compound; symmetry; system; functional; remark; result
CoSi; P2_13, No. 198; free-standing [110] nanowire (d = 1.35 nm), 84-atom Co42Si42 repeat unit, axial transport at 300 K; RPBE on rescaled r2SCAN geometries; not checked against measurements; "ballistic conductance G_b with E_F shifted by -0.2 eV 2.14 G₀; ballistic conductance G_b with E_F shifted by -0.1 eV 1.95 G₀; ballistic conductance G_b with E_F shifted by +0.1 eV 2.16 G₀; ballistic conductance G_b with E_F shifted by +0.2 eV 2.00 G₀"
TiN; Fm-3m, No. 225; free-standing [110] nanowire (d = 1.58 nm), 62-atom Ti31N31 repeat unit, axial transport at 300 K; RPBE on rescaled r2SCAN geometries; not checked against measurements; "ballistic conductance 9.95 G₀; specific ballistic conductance G_b/A 0.385 ×10¹⁵ S/m²; per-area ballistic conductance ratio (G/A)/(G/A)_bulk 0.313; (σ/τ)/(σ/τ)_bulk at equal constant τ 0.139; relative contribution of the majority spin channel to the total ballistic conductance 46 %"
RhSi; Pnma, No. 62; free-standing [100] nanowire (d = 0.79 nm), 20-atom Rh10Si10 repeat unit, axial transport at 300 K; r2SCAN; "not checked against measurements; partly reconstructed from the ideal cut; another spin state competes"; "ballistic conductance G_b with E_F shifted by -0.2 eV 1.89 G₀; ballistic conductance G_b with E_F shifted by -0.1 eV 1.51 G₀; ballistic conductance G_b with E_F shifted by +0.1 eV 1.28 G₀; ballistic conductance G_b with E_F shifted by +0.2 eV 2.26 G₀"
IrAl3; P6_3/mmc, No. 194; free-standing [10-10] nanowire (d = 0.46 nm), 8-atom Al6Ir2 repeat unit, axial transport at 300 K; PBEsol on rescaled r2SCAN geometries; "not checked against measurements; partly reconstructed from the ideal cut"; "ballistic conductance G_b with E_F shifted by -0.2 eV 1.48 G₀; ballistic conductance G_b with E_F shifted by -0.1 eV 2.52 G₀; ballistic conductance G_b with E_F shifted by +0.1 eV 3.22 G₀; ballistic conductance G_b with E_F shifted by +0.2 eV 3.47 G₀"
ZrN; Fm-3m, No. 225; free-standing [111] nanowire (d = 0.62 nm), 20-atom Zr10N10 repeat unit, axial transport at 300 K; RPBE on rescaled r2SCAN geometries; "not checked against measurements; gapped, so only thermal carriers conduct and the value is very unsure"; "ballistic conductance 0.185 G₀; specific ballistic conductance G_b/A 0.0466 ×10¹⁵ S/m²; per-area ballistic conductance ratio (G/A)/(G/A)_bulk 0.0407; relative contribution of the majority spin channel to the total ballistic conductance 89 %"
TaN; Fm-3m; free-standing 0.43 nm diameter [100] nanowire, 6 atoms per repeat, as Ta3N3, 300 K, current along the wire; PBEsol + non-self-consistent spin-orbit coupling on rescaled r2SCAN geometries; not checked against measurements; "ballistic conductance G_b with E_F shifted by -0.2 eV 2.96 G₀; ballistic conductance G_b with E_F shifted by -0.1 eV 2.98 G₀; ballistic conductance G_b with E_F shifted by +0.1 eV 2.02 G₀; ballistic conductance G_b with E_F shifted by +0.2 eV 2.00 G₀"
AlOs; Pm-3m, No. 221; free-standing [100] nanowire (d = 0.96 nm), 16-atom Al8Os8 repeat unit, axial transport at 300 K; RPBE on rescaled r2SCAN geometries; "not checked against measurements; partly reconstructed from the ideal cut"; "ballistic conductance G_b with E_F shifted by -0.2 eV 6.15 G₀; ballistic conductance G_b with E_F shifted by -0.1 eV 8.45 G₀; ballistic conductance G_b with E_F shifted by +0.1 eV 10.1 G₀; ballistic conductance G_b with E_F shifted by +0.2 eV 7.45 G₀"
TaC; Fm-3m, No. 225; free-standing [100] nanowire (d = 0.62 nm), 12-atom Ta6C6 repeat unit, axial transport at 300 K; PBEsol on rescaled r2SCAN geometries; not checked against measurements; "ballistic conductance 3.86 G₀; specific ballistic conductance G_b/A 1.01 ×10¹⁵ S/m²; per-area ballistic conductance ratio (G/A)/(G/A)_bulk 1.06; (σ/τ)/(σ/τ)_bulk at equal constant τ 0.666"
PdSi; Pnma; free-standing 0.99 nm diameter [010] nanowire, 18 atoms per repeat, as Pd9Si9, 300 K, current along the wire; PBEsol on rescaled r2SCAN geometries; not checked against measurements; "ballistic conductance G_b with E_F shifted by -0.2 eV 5.99 G₀; ballistic conductance G_b with E_F shifted by -0.1 eV 5.15 G₀; ballistic conductance G_b with E_F shifted by +0.1 eV 3.50 G₀; ballistic conductance G_b with E_F shifted by +0.2 eV 5.47 G₀"
Al3Pd2; P-3m1, No. 164; free-standing [0001] nanowire (d = 0.63 nm), 10-atom Al6Pd4 repeat unit, axial transport at 300 K; RPBE on rescaled r2SCAN geometries; "not checked against measurements; gapped, so only thermal carriers conduct and the value is very unsure"; "ballistic conductance 0.0162 G₀; specific ballistic conductance G_b/A 0.0040 ×10¹⁵ S/m²; per-area ballistic conductance ratio (G/A)/(G/A)_bulk 0.0087; (σ/τ)/(σ/τ)_bulk at equal constant τ 0.0039"
TiSi2; Cmcm; free-standing 0.78 nm diameter [001] nanowire, 12 atoms per repeat, as Ti4Si8, 300 K, current along the wire; RPBE on rescaled r2SCAN geometries; not checked against measurements; "ballistic conductance G_b with E_F shifted by -0.2 eV 3.64 G₀; ballistic conductance G_b with E_F shifted by -0.1 eV 3.37 G₀; ballistic conductance G_b with E_F shifted by +0.1 eV 2.56 G₀; ballistic conductance G_b with E_F shifted by +0.2 eV 3.17 G₀"
Mo3Si; Pm-3n; free-standing 0.64 nm diameter [110] nanowire, 15 atoms per repeat, as Mo11Si4, 300 K, current along the wire; PBEsol on rescaled r2SCAN geometries; "not checked against measurements; functionals differ widely on its moments; its moments gain little, and may vanish with more k-points"; "ballistic conductance G_b with E_F shifted by -0.2 eV 1.15 G₀; ballistic conductance G_b with E_F shifted by -0.1 eV 1.19 G₀; ballistic conductance G_b with E_F shifted by +0.1 eV 1.70 G₀; ballistic conductance G_b with E_F shifted by +0.2 eV 0.895 G₀"
Ni; Fm-3m; free-standing 0.46 nm diameter [110] nanowire, 4 atoms per repeat, 300 K, current along the wire; PBEsol; not checked against measurements; "ballistic conductance G_b with E_F shifted by -0.2 eV 4.02 G₀; ballistic conductance G_b with E_F shifted by -0.1 eV 3.93 G₀; ballistic conductance G_b with E_F shifted by +0.1 eV 5.69 G₀; ballistic conductance G_b with E_F shifted by +0.2 eV 5.06 G₀"
ScAl; Pm-3m; free-standing 1.32 nm diameter [100] nanowire, 24 atoms per repeat, as Al12Sc12, 300 K, current along the wire; r2SCAN; "not checked against measurements; magnetic here, unlike the bulk, perhaps spuriously"; "ballistic conductance 7.38 G₀; specific ballistic conductance G_b/A 0.418 ×10¹⁵ S/m²; per-area ballistic conductance ratio (G/A)/(G/A)_bulk 1.10; (σ/τ)/(σ/τ)_bulk at equal constant τ 0.816; relative contribution of the majority spin channel to the total ballistic conductance 60 %"
Ta2N; P-3m1, No. 164; free-standing [0001] nanowire (d = 0.65 nm), 12-atom Ta8N4 repeat unit, axial transport at 300 K; PBEsol + non-self-consistent spin-orbit coupling on rescaled r2SCAN geometries; "not checked against measurements; run without spin, though it may be magnetic"; "ballistic conductance 1.34 G₀; specific ballistic conductance G_b/A 0.319 ×10¹⁵ S/m²; per-area ballistic conductance ratio (G/A)/(G/A)_bulk 0.371; (σ/τ)/(σ/τ)_bulk at equal constant τ 0.0505"
CoSi2; Fm-3m, No. 225; free-standing [100] nanowire (d = 1.64 nm), 90-atom Co30Si60 repeat unit, axial transport at 300 K; r2SCAN; "not checked against measurements; partly reconstructed from the ideal cut"; ballistic conductance G_b with E_F shifted by +0.2 eV 6.27 G₀
HfSi2; Cmcm; free-standing 1.48 nm diameter [100] nanowire, 39 atoms per repeat, as Hf13Si26, 300 K, current along the wire; RPBE on rescaled r2SCAN geometries; "not checked against measurements; partly reconstructed from the ideal cut"; "ballistic conductance 3.88 G₀; specific ballistic conductance G_b/A 0.171 ×10¹⁵ S/m²; per-area ballistic conductance ratio (G/A)/(G/A)_bulk 0.450; (σ/τ)/(σ/τ)_bulk at equal constant τ 0.199"
ZrSi2; Cmcm; free-standing 0.93 nm diameter [100] nanowire, 15 atoms per repeat, as Zr5Si10, 300 K, current along the wire; RPBE on rescaled r2SCAN geometries; "not checked against measurements; partly reconstructed from the ideal cut; its moments gain little, and may vanish with more k-points; very sensitive to the Fermi level"; "ballistic conductance G_b with E_F shifted by -0.2 eV 3.43 G₀; ballistic conductance G_b with E_F shifted by -0.1 eV 1.97 G₀; ballistic conductance G_b with E_F shifted by +0.1 eV 3.30 G₀; ballistic conductance G_b with E_F shifted by +0.2 eV 3.77 G₀"
MoSi2; I4/mmm, No. 139; free-standing [110] nanowire (d = 2 nm), 106-atom Mo36Si70 repeat unit, axial transport at 300 K; PBEsol on rescaled r2SCAN geometries; "not checked against measurements; functionals differ widely on its moments; its moments gain little, and may vanish with more k-points; the k-mesh may miscount a channel"; "ballistic conductance 9.16 G₀; specific ballistic conductance G_b/A 0.228 ×10¹⁵ S/m²; per-area ballistic conductance ratio (G/A)/(G/A)_bulk 1.87; (σ/τ)/(σ/τ)_bulk at equal constant τ 0.871"
Cu2Al3; P-3m1; free-standing 1.16 nm diameter [2-1-10] nanowire, 30 atoms per repeat, as Al18Cu12, 300 K, current along the wire; PBEsol on rescaled r2SCAN geometries; "not checked against measurements; functionals differ widely on its moments"; "ballistic conductance G_b with E_F shifted by -0.2 eV 8.21 G₀; ballistic conductance G_b with E_F shifted by -0.1 eV 7.91 G₀; ballistic conductance G_b with E_F shifted by +0.1 eV 8.83 G₀; ballistic conductance G_b with E_F shifted by +0.2 eV 8.68 G₀"
Al3Pt2; P-3m1, No. 164; free-standing [0001] nanowire (d = 1.25 nm), 40-atom Al24Pt16 repeat unit, axial transport at 300 K; RPBE on rescaled r2SCAN geometries; not checked against measurements; "ballistic conductance G_b with E_F shifted by -0.2 eV 8.46 G₀; ballistic conductance G_b with E_F shifted by -0.1 eV 6.81 G₀; ballistic conductance G_b with E_F shifted by +0.1 eV 7.73 G₀; ballistic conductance G_b with E_F shifted by +0.2 eV 7.11 G₀"
MoP; P-6m2, No. 187; free-standing [0001] nanowire (d = 2.05 nm), 73-atom Mo37P36 repeat unit, axial transport at 300 K; PBEsol on rescaled r2SCAN geometries; "not checked against measurements; functionals differ widely on its moments; its moments gain little, and may vanish with more k-points"; "ballistic conductance 17.5 G₀; specific ballistic conductance G_b/A 0.415 ×10¹⁵ S/m²; per-area ballistic conductance ratio (G/A)/(G/A)_bulk 0.548; (σ/τ)/(σ/τ)_bulk at equal constant τ 0.253"
OsSi; Pm-3m, No. 221; free-standing [111] nanowire (d = 0.87 nm), 24-atom Os12Si12 repeat unit, axial transport at 300 K; r2SCAN; "not checked against measurements; another spin state competes"; "ballistic conductance G_b with E_F shifted by -0.2 eV 8.70 G₀; ballistic conductance G_b with E_F shifted by -0.1 eV 8.48 G₀; ballistic conductance G_b with E_F shifted by +0.1 eV 4.98 G₀; ballistic conductance G_b with E_F shifted by +0.2 eV 4.10 G₀"
Al3Ni2; P-3m1, No. 164; free-standing [2-1-10] nanowire (d = 0.85 nm), 17-atom Al10Ni7 repeat unit, axial transport at 300 K; r2SCAN; not checked against measurements; "ballistic conductance G_b with E_F shifted by -0.2 eV 3.63 G₀; ballistic conductance G_b with E_F shifted by -0.1 eV 3.34 G₀; ballistic conductance G_b with E_F shifted by +0.1 eV 3.63 G₀; ballistic conductance G_b with E_F shifted by +0.2 eV 4.49 G₀"
Mo2N; I4_1/amd, No. 141; free-standing [110] nanowire (d = 0.48 nm), 9-atom Mo6N3 repeat unit, axial transport at 300 K; PBEsol on rescaled r2SCAN geometries; "not checked against measurements; partly reconstructed from the ideal cut; functionals differ widely on its moments"; "ballistic conductance G_b with E_F shifted by -0.2 eV 1.76 G₀; ballistic conductance G_b with E_F shifted by -0.1 eV 1.37 G₀; ballistic conductance G_b with E_F shifted by +0.1 eV 0.820 G₀; ballistic conductance G_b with E_F shifted by +0.2 eV 0.123 G₀"
ScAl3; Pm-3m, No. 221; free-standing [100] nanowire (d = 2.53 nm), 120-atom Al90Sc30 repeat unit, axial transport at 300 K; PBEsol on rescaled r2SCAN geometries; not checked against measurements; "ballistic conductance G_b with E_F shifted by -0.2 eV 25.1 G₀; ballistic conductance G_b with E_F shifted by -0.1 eV 23.3 G₀; ballistic conductance G_b with E_F shifted by +0.1 eV 24.4 G₀; ballistic conductance G_b with E_F shifted by +0.2 eV 25.1 G₀"
NbSi2; P6222; free-standing 1.18 nm diameter [2-1-10] nanowire, 36 atoms per repeat, as Nb12Si24, 300 K, current along the wire; r2SCAN; "not checked against measurements; partly reconstructed from the ideal cut; magnetic here, unlike the bulk, perhaps spuriously; functionals differ widely on its moments; its moments gain little, and may vanish with more k-points"; "ballistic conductance 2.27 G₀; specific ballistic conductance G_b/A 0.160 ×10¹⁵ S/m²; per-area ballistic conductance ratio (G/A)/(G/A)_bulk 0.447; (σ/τ)/(σ/τ)_bulk at equal constant τ 0.207; relative contribution of the majority spin channel to the total ballistic conductance 59 %"
W2N; I4_1/amd, No. 141; free-standing [100] nanowire (d = 0.8 nm), 18-atom W12N6 repeat unit, axial transport at 300 K; RPBE on rescaled r2SCAN geometries; "not checked against measurements; partly reconstructed from the ideal cut"; "ballistic conductance G_b with E_F shifted by -0.2 eV 4.99 G₀; ballistic conductance G_b with E_F shifted by -0.1 eV 5.79 G₀; ballistic conductance G_b with E_F shifted by +0.1 eV 4.92 G₀; ballistic conductance G_b with E_F shifted by +0.2 eV 3.88 G₀"
IrAl; Pm-3m; free-standing 2 nm diameter [111] nanowire, 122 atoms per repeat, as Al61Ir61, 300 K, current along the wire; r2SCAN; not checked against measurements; "ballistic conductance G_b with E_F shifted by -0.2 eV 7.58 G₀; ballistic conductance G_b with E_F shifted by -0.1 eV 8.07 G₀; ballistic conductance G_b with E_F shifted by +0.1 eV 12.6 G₀; ballistic conductance G_b with E_F shifted by +0.2 eV 15.4 G₀"
ZrAl3; I4/mmm, No. 139; free-standing [110] nanowire (d = 1.36 nm), D0₂₃ structure, 48 atoms per repeat unit, composition Al36Zr12, 300 K, current along the wire axis; PBEsol + non-self-consistent spin-orbit coupling on rescaled r2SCAN geometries; "not checked against measurements; functionals differ widely on its moments; its moments gain little, and may vanish with more k-points; run without spin, though it may be magnetic"; "ballistic conductance G_b with E_F shifted by -0.2 eV 4.75 G₀; ballistic conductance G_b with E_F shifted by -0.1 eV 4.99 G₀; ballistic conductance G_b with E_F shifted by +0.1 eV 7.09 G₀; ballistic conductance G_b with E_F shifted by +0.2 eV 4.57 G₀"